germanium (Ge) (#227), ordered Si-for-Ge substitution (1 per 16 Ge sites), Ge15Si (R3m), uncharged cell by r²SCAN (remark: good to about 1 Å³) => misfit volume per Si solute atom with respect to the pure host -3.2 Å^3